[DFT-HSE06] BeTl2GeTe4 in Fmm2, orthorhombic: calculated band gap = 0.24 eV
[DFT-r2SCAN] WHf3S4Se4 in Cc, monoclinic: calculated band gap = 0.00 eV